Calculated properties

triclinic GaIn7S4Se4 (P1, #1), Br on the Se site (site 1 of 4), 1 out of 8
functional: mTASK
remark: doubtful
total spin magnetic moment of the cell: 1 Bohr magnetons

orthorhombic Al2Co3Ti (Cmmm, #65), neutral Al monovacancy (site 2 of 3), 36 atoms per supercell
functional: DFT (PBEsol)
remark: doubtful
total spin magnetic moment of the cell: 0.000 Bohr magnetons

TiAu2 (I4/mmm), Rh substituting for Ti, 1 in 9
functional: DFT (PBEsol)
remark: doubtful
total spin magnetic moment of the cell: 1.738 Bohr magnetons

K2NiF4-type Ba2O4Sn, Mo on the Sn site, 1 out of 5
functional: DFT (PBEsol)
total spin magnetic moment of the cell: 2 Bohr magnetons
largest atomic spin magnetic moment: 1.106 Bohr magnetons

trigonal C6CrNb2Ta3 (P3m1, #156), Ni on the Cr site, 1 out of 4
functional: r2SCAN+rVV10
remark: doubtful
total spin magnetic moment of the cell: 8.234 Bohr magnetons

monoclinic AlGa3In4P8 (Pm, #6), neutral Ga monovacancy (site 2 of 3), 32 atoms per supercell
functional: DFT (PBEsol)
remark: doubtful
total spin magnetic moment of the cell: 0.423 Bohr magnetons
largest atomic spin magnetic moment: 0.064 Bohr magnetons

L12 FePd3, Bi on the Pd site, 1 out of 24
functional: hybrid DFT (HSE06)
remark: doubtful
total spin magnetic moment of the cell: 34.24 Bohr magnetons

Ga3AlBAs5 (Cm), Fe substituting for Ga (site 2 of 3), 1 in 15
functional: DFT (PBEsol)
remark: doubtful: the moment doesn't fit the electron count, so bands are partly filled on this k-mesh
total spin magnetic moment of the cell: 3.758 Bohr magnetons
largest atomic spin magnetic moment: 2.841 Bohr magnetons

rhombohedral CrN7Zr6 (R-3m, #166), neutral Zr monovacancy (site 2 of 3), 42 atoms per supercell
functional: DFT (r2SCAN)
remark: doubtful
total spin magnetic moment of the cell: 7.055 Bohr magnetons

monoclinic Al2B3N6Sc (Cm, #8), Sn on the Al site (site 2 of 2), 1 out of 6
functional: r2SCAN+rVV10
total spin magnetic moment of the cell: 1 Bohr magnetons
largest atomic spin magnetic moment: 0.231 Bohr magnetons

tetragonal ordered Hg0.2Zn0.8Te (I-4m2, #119), neutral Zn monovacancy (site 1 of 2), 30 atoms per supercell
functional: hybrid DFT (HSE06)
remark: doubtful
total spin magnetic moment of the cell: 0.249 Bohr magnetons
largest atomic spin magnetic moment: 0.026 Bohr magnetons

monoclinic CaGe2MnO7 (C2, #5), Pb on the Ge site, 1 out of 6
functional: DFT (PBEsol)
total spin magnetic moment of the cell: 9 Bohr magnetons
largest atomic spin magnetic moment: 2.455 Bohr magnetons

tetragonal Ag2BeSiTe4 (I-4, #82), Fe on the Si site, 1 out of 4
functional: DFT (r2SCAN)
total spin magnetic moment of the cell: 4 Bohr magnetons
largest atomic spin magnetic moment: 3.491 Bohr magnetons

trigonal S2Se4Sn2Ti (P-3m1, #164), Sc on the Ti site, 1 out of 4
functional: HSE06+D3(BJ)
remark: doubtful
total spin magnetic moment of the cell: 0.000 Bohr magnetons
largest atomic spin magnetic moment: 0.000 Bohr magnetons

chalcopyrite CdSnP2 (I-42d), Co substituting for Sn, 1 in 8
functional: DFT (PBEsol)
total spin magnetic moment of the cell: 0.935 Bohr magnetons
largest atomic spin magnetic moment: 0.514 Bohr magnetons

monoclinic F5MgNi (C2/c, #15), neutral Mg-on-Ni antisite, 28 atoms per supercell
functional: r2SCAN+rVV10
remark: not the ground state
total spin magnetic moment of the cell: 2 Bohr magnetons
largest atomic spin magnetic moment: 0.664 Bohr magnetons

y-O7Si2Y2, Sb on the Si site (site 1 of 2), 1 out of 8
functional: DFT (r2SCAN)
total spin magnetic moment of the cell: 1 Bohr magnetons
largest atomic spin magnetic moment: 0.178 Bohr magnetons

monoclinic Ba2CaO4Sr (P2/m, #10), neutral Ba monovacancy (site 1 of 2), 32 atoms per supercell
functional: SCAN+rVV10
total spin magnetic moment of the cell: 2 Bohr magnetons
largest atomic spin magnetic moment: 0.392 Bohr magnetons

LaSe2 (Pma2), Sb substituting for Se (site 4 of 4), 1 in 16
functional: DFT-LDA
remark: doubtful
total spin magnetic moment of the cell: 0.000 Bohr magnetons
largest atomic spin magnetic moment: 0.000 Bohr magnetons

monoclinic Ag2CuFeO4 (P2/m, #10), neutral native O interstitial, 32 atoms per supercell
functional: DFT (r2SCAN)
remark: doubtful
total spin magnetic moment of the cell: 8.057 Bohr magnetons
largest atomic spin magnetic moment: 3.992 Bohr magnetons

AlBN2 (Imm2), Zn substituting for B (site 1 of 3), 25% Zn
functional: mTASK
remark: doubtful
total spin magnetic moment of the cell: 0.032 Bohr magnetons
largest atomic spin magnetic moment: 0.027 Bohr magnetons

tetragonal Cu2InS4Tl (I-4, #82), Sn on the Tl site, 1 out of 4
functional: DFT (r2SCAN)
remark: doubtful
total spin magnetic moment of the cell: 0.472 Bohr magnetons
largest atomic spin magnetic moment: 0.073 Bohr magnetons

rhombohedral Ba2BiO6Os (R-3, #148), S on the O site, 1 out of 18
functional: r2SCAN+D3(BJ)
remark: not the ground state
total spin magnetic moment of the cell: 9 Bohr magnetons
largest atomic spin magnetic moment: 1.589 Bohr magnetons

monoclinic B2F8V (C2/m, #12), neutral B monovacancy, 33 atoms per supercell
functional: rVV10
total spin magnetic moment of the cell: 6 Bohr magnetons
largest atomic spin magnetic moment: 2.212 Bohr magnetons